First-principles data

Task: estimate the HSE06@PBE result for GeSi2O6 (C2) (+1% biaxial strain in the (001) plane).
Answer: calculated E_gap 6.7 eV

Task: estimate the RPBE result for TaNb₂MoCo₈ (R3m, No. 160) (biaxially strained by +2% in the (0001) plane).
Answer: density of electronic states g(E) within roughly 0.4 eV on either side of the Fermi level 1.502 states/eV per atom, near-E_F spin polarization -10.37 % and largest local spin magnetic moment μ_spin 0.742 μ_B